TiNi$_{4}$Al$_{5}$ [P4/mmm], ε$_{biax}$ = +1% in the (001) plane by r²SCAN -> strain perpendicular to the (001) plane -1.045 %
WTiO$_{4}$ [I4$_{1}$md], ε$_{biax}$ = +0.8% in the (001) plane by r²SCAN -> strain perpendicular to the (001) plane -0.823 %
MnPd$_{5}$Si [P4/mmm], ε$_{biax}$ = +2.4% in the (001) plane by GGA-PBEsol -> strain perpendicular to the (001) plane -2.577 %
HfSi$_{5}$N$_{8}$ [I$\bar{4}$], ε$_{biax}$ = +1% in the (001) plane by HSE -> strain perpendicular to the (001) plane -1.352 %
V$_{4}$CrCo$_{3}$ [P4/mmm], ε$_{biax}$ = -1% in the (001) plane by GGA-PBEsol -> strain perpendicular to the (001) plane 1.152 %
Sc$_{4}$Au$_{3}$Cu [P4/mmm], ε$_{biax}$ = -0.75% in the (001) plane by r²SCAN -> strain perpendicular to the (001) plane 0.774 %
Hf$_{3}$FeIr$_{2}$ [P4/mmm], ε$_{biax}$ = +1.2% in the (001) plane by r²SCAN -> strain perpendicular to the (001) plane -1.256 %
Ca$_{2}$FeO$_{3}$Cl [P4/nmm], ε$_{biax}$ = -1% in the (001) plane by r²SCAN -> strain perpendicular to the (001) plane 1.321 %
In3GaAs4 [I4/mmm], -1.6% biaxial strain in the (001) plane by r²SCAN -> strain perpendicular to the (001) plane 0.854 %
Zr$_{4}$Pd$_{4}$In$_{2}$BiSb [I$\bar{4}$], ε$_{biax}$ = +0.5% in the (001) plane by HSE -> strain perpendicular to the (001) plane -0.484 %
Sr$_{4}$CaZn [P4/mmm], ε$_{biax}$ = -1.2% in the (001) plane by r²SCAN -> strain perpendicular to the (001) plane 1.008 %
chalcopyrite copper aluminum sulfide [I$\bar{4}$2d], ε$_{biax}$ = -0.5% in the (001) plane by HSE -> strain perpendicular to the (001) plane 0.609 %
RhPd$_{8}$ [I4/mmm], ε$_{biax}$ = +1.5% in the (001) plane by r²SCAN -> strain perpendicular to the (001) plane -2.215 %
lead metastannate (PbSnO$_{3}$) [I4/mcm], ε$_{biax}$ = +1.5% in the (001) plane by HSE -> strain perpendicular to the (001) plane -1.182 %
Sr$_{3}$NiN$_{2}$O [P4/mmm], ε$_{biax}$ = +0.75% in the (001) plane by r²SCAN -> strain perpendicular to the (001) plane -0.310 %
ScU$_{3}$Cu$_{8}$Si$_{8}$ [I4mm], ε$_{biax}$ = +4.5% in the (001) plane by GGA-PBEsol -> strain perpendicular to the (001) plane -5.240 %